## gaseous GaMe2I⁺, doublet, cation of: iododimethylgallium
ωB97X-D3(BJ) results
charge on the Ga atom from Hirshfeld population analysis (HPA): 0.62 e
net charge on each methyl ligand from Hirshfeld population analysis: -0.01 e
charge on the I atom from Hirshfeld population analysis (HPA): 0.40 e
unpaired spin population on gallium from Hirshfeld analysis: 0.01
Hirshfeld spin population per CH3 ligand: 0.02
unpaired spin population on iodine from Hirshfeld analysis: 0.95

## gaseous GaCl(OH2)⁺, doublet, cation of: aquachlorogallium
ωB97X-D3(BJ) results
charge on the Ga atom from Hirshfeld population analysis (HPA): 0.70 e
charge on the Cl atom from Hirshfeld population analysis (HPA): -0.06 e
Hirshfeld charge on the aqua ligand: 0.36 e
unpaired spin population on gallium from Hirshfeld analysis: 0.76
unpaired spin population on chlorine from Hirshfeld analysis: 0.18
Hirshfeld spin population on the aqua ligand: 0.07

## gaseous Ga(iPr)3, name: triisopropylgallium
ωB97X-D3(BJ) results
charge on the Ga atom from Hirshfeld population analysis (HPA): 0.48 e
Hirshfeld charge on each isopropyl ligand: -0.16 e

## gaseous GaCl3(py)⁺, doublet, cation of: trichloro(pyridine)gallium
ωB97X-D3(BJ) results
charge on the Ga atom from Hirshfeld population analysis (HPA): 0.51 e
minimum Hirshfeld charge on a single Cl atom: -0.12 e
maximum Cl partial atomic charge (Hirshfeld): 0.05 e
Hirshfeld charge on the pyridine ligand: 0.51 e
unpaired spin population on gallium from Hirshfeld analysis: 0.01
minimum stockholder (Hirshfeld) spin population at an individual Cl atom: 0.00

## gaseous GaMe2(StBu)⁻, doublet, anion of: (tert-butanethiolato)dimethylgallium
ωB97X-D3(BJ) results
charge on the Ga atom from Hirshfeld population analysis (HPA): 0.10 e
net charge on each methyl ligand from Hirshfeld population analysis: -0.32 e
Hirshfeld charge on the tert-butanethiolato ligand: -0.46 e
unpaired spin population on gallium from Hirshfeld analysis: 0.66
Hirshfeld spin population per CH3 ligand: 0.1
Hirshfeld spin population on the tert-butanethiolato ligand: 0.15

## gaseous GaMe2(OH2), name: aquadimethylgallium
ωB97X-D3(BJ) results
charge on the Ga atom from Hirshfeld population analysis (HPA): 0.23 e
net charge on each methyl ligand from Hirshfeld population analysis: -0.20 e
Hirshfeld charge on the aqua ligand: 0.18 e
unpaired spin population on gallium from Hirshfeld analysis: 0.72
Hirshfeld spin population per CH3 ligand: 0.12
Hirshfeld spin population on the aqua ligand: 0.04

## gaseous GaMe2(OH)⁻, doublet, anion of: hydroxodimethylgallium
ωB97X-D3(BJ) results
remark: the ion is at best metastable
charge on the Ga atom from Hirshfeld population analysis (HPA): 0.06 e
least positive q$_{Hirshfeld}$ on one Me ligand: -0.34 e
most positive Hirshfeld partial charge among the CH3 ligands: -0.33 e
Hirshfeld charge on the hydroxyl group: -0.39 e
unpaired spin population on gallium from Hirshfeld analysis: 0.71
minimum Hirshfeld spin population on a single methyl ligand: 0.10

## gaseous Ga(SiH3)⁻, doublet, anion of: (silyl)gallium
ωB97X-D3(BJ) results
charge on the Ga atom from Hirshfeld population analysis (HPA): -0.49 e
Hirshfeld charge on SiH3: -0.51 e
unpaired spin population on gallium from Hirshfeld analysis: 0.82
SiH3 group spin population (Hirshfeld): 0.18

## gaseous GaCl(OEt)⁺, singlet, cation of: chloro(ethoxo)gallium
ωB97X-D3(BJ) results
charge on the Ga atom from Hirshfeld population analysis (HPA): 0.89 e
charge on the Cl atom from Hirshfeld population analysis (HPA): 0.03 e
Hirshfeld partial charge of the ethoxo group: 0.08 e

## gaseous GaMe2(PH3), name: dimethyl(phosphine)gallium
ωB97X-D3(BJ) results
charge on the Ga atom from Hirshfeld population analysis (HPA): 0.19 e
net charge on each methyl ligand from Hirshfeld population analysis: -0.19 e
Hirshfeld charge of the phosphine ligand: 0.19 e
unpaired spin population on gallium from Hirshfeld analysis: 0.65
Hirshfeld spin population per CH3 ligand: 0.08
Hirshfeld spin population on the PH₃ ligand: 0.18

## gaseous GaCl(NEtMe), name: chloro(ethylmethylamido)gallium
ωB97X-D3(BJ) results
charge on the Ga atom from Hirshfeld population analysis (HPA): 0.37 e
charge on the Cl atom from Hirshfeld population analysis (HPA): -0.25 e
Hirshfeld charge on the NEtMe ligand: -0.12 e
unpaired spin population on gallium from Hirshfeld analysis: 0.72
unpaired spin population on chlorine from Hirshfeld analysis: 0.13
spin population on the NMeEt fragment from Hirshfeld analysis: 0.15

## gaseous GaCl2(OH)⁺, doublet, cation of: dichloro(hydroxo)gallium
ωB97X-D3(BJ) results
charge on the Ga atom from Hirshfeld population analysis (HPA): 0.76 e
minimum Hirshfeld charge on a single Cl atom: 0.01 e
maximum Cl partial atomic charge (Hirshfeld): 0.09 e
Hirshfeld charge on the hydroxyl group: 0.14 e
unpaired spin population on gallium from Hirshfeld analysis: 0.00
minimum stockholder (Hirshfeld) spin population at an individual Cl atom: 0.00

## gaseous GaMe(NMe3)⁺, doublet, cation of: methyl(trimethylamine)gallium
ωB97X-D3(BJ) results
charge on the Ga atom from Hirshfeld population analysis (HPA): 0.52 e
Hirshfeld charge on the CH₃ ligand: -0.01 e
Hirshfeld charge on the trimethylamine ligand: 0.48 e
unpaired spin population on gallium from Hirshfeld analysis: 0.68
methyl Hirshfeld spin population: 0.21
Hirshfeld spin population on the trimethylamine ligand: 0.11

## gaseous GaMe(NH2)2, name: diamido(methyl)gallium
ωB97X-D3(BJ) results
charge on the Ga atom from Hirshfeld population analysis (HPA): 0.53 e
Hirshfeld charge on the CH₃ ligand: -0.15 e
Hirshfeld fragment charge of each amide (NH2) ligand: -0.19 e

## gaseous GaH(NMe2)2⁻, doublet, anion of: bis(dimethylamido)hydridogallium
ωB97X-D3(BJ) results
remark: the ion is at best metastable
charge on the Ga atom from Hirshfeld population analysis (HPA): 0.08 e
Hirshfeld atomic charge of the terminal H on the Ga centre: -0.20 e
lowest charge on any dimethylamino ligand from Hirshfeld population analysis: -0.45 e
most positive Hirshfeld fragment charge of a dimethylamido (NMe2) ligand: -0.43 e
unpaired spin population on gallium from Hirshfeld analysis: 0.70
unpaired spin population on the terminal H of the central Ga from Hirshfeld analysis: 0.08

## gaseous GaH2(NH3), name: amminedihydridogallium
ωB97X-D3(BJ) results
charge on the Ga atom from Hirshfeld population analysis (HPA): 0.05 e
net Hirshfeld charge on each monatomic H ligand of the central Ga: -0.16 e
stockholder (Hirshfeld) charge on the ammine group: 0.27 e
unpaired spin population on gallium from Hirshfeld analysis: 0.80
Hirshfeld ρ$_s$ per terminal H at the central Ga: 0.07
sum of Hirshfeld atomic spin populations over the NH3 ligand: 0.05

## gaseous GaMePh, name: methyl(phenyl)gallium
ωB97X-D3(BJ) results
charge on the Ga atom from Hirshfeld population analysis (HPA): 0.32 e
Hirshfeld charge on the CH₃ ligand: -0.15 e
Hirshfeld charge on the phenyl ligand: -0.16 e
unpaired spin population on gallium from Hirshfeld analysis: 0.74
methyl Hirshfeld spin population: 0.13
Hirshfeld spin population on the phenyl ligand: 0.13

## gaseous GaMe2(PH3)⁻, singlet, anion of: dimethyl(phosphine)gallium
ωB97X-D3(BJ) results
charge on the Ga atom from Hirshfeld population analysis (HPA): -0.15 e
least positive q$_{Hirshfeld}$ on one Me ligand: -0.39 e
most positive Hirshfeld partial charge among the CH3 ligands: -0.38 e
Hirshfeld charge of the phosphine ligand: -0.08 e

## gaseous Ga(O2CH)2⁻, singlet, rearranged, anion of: bis(formato)gallium
ωB97X-D3(BJ) results
charge on the Ga atom from Hirshfeld population analysis (HPA): 0.12 e

## gaseous GaMe3(AsH3)⁻, doublet, anion of: (arsine)trimethylgallium
ωB97X-D3(BJ) results
remark: the ion is at best metastable
charge on the Ga atom from Hirshfeld population analysis (HPA): 0.31 e
net charge on each methyl ligand from Hirshfeld population analysis: -0.30 e
Hirshfeld charge on the arsine ligand: -0.41 e
unpaired spin population on gallium from Hirshfeld analysis: 0.17
Hirshfeld spin population per CH3 ligand: 0.02
Hirshfeld spin population on the arsine ligand: 0.75

## gaseous Ga(C5Me5)Me2⁻, doublet, rearranged, anion of: dimethyl(pentamethylcyclopentadienyl)gallium
ωB97X-D3(BJ) results
charge on the Ga atom from Hirshfeld population analysis (HPA): 0.18 e
unpaired spin population on gallium from Hirshfeld analysis: 0.63

## gaseous GaMe2(SiMe3)⁻, doublet, anion of: dimethyl(trimethylsilyl)gallium
ωB97X-D3(BJ) results
charge on the Ga atom from Hirshfeld population analysis (HPA): 0.00 e
net charge on each methyl ligand from Hirshfeld population analysis: -0.33 e
Hirshfeld charge on the trimethylsilyl ligand: -0.35 e
unpaired spin population on gallium from Hirshfeld analysis: 0.68
Hirshfeld spin population per CH3 ligand: 0.08
Hirshfeld spin population on the trimethylsilyl ligand: 0.17

## gaseous GaMe(OiPr), name: isopropoxo(methyl)gallium
ωB97X-D3(BJ) results
charge on the Ga atom from Hirshfeld population analysis (HPA): 0.36 e
Hirshfeld charge on the CH₃ ligand: -0.11 e
isopropoxide ligand charge (Hirshfeld): -0.25 e
unpaired spin population on gallium from Hirshfeld analysis: 0.68
methyl Hirshfeld spin population: 0.19
Hirshfeld spin population of the OiPr group: 0.14

## gaseous GaMe2(SMe), name: (methanethiolato)dimethylgallium
ωB97X-D3(BJ) results
charge on the Ga atom from Hirshfeld population analysis (HPA): 0.46 e
net charge on each methyl ligand from Hirshfeld population analysis: -0.14 e
Hirshfeld charge on the methanethiolato ligand: -0.18 e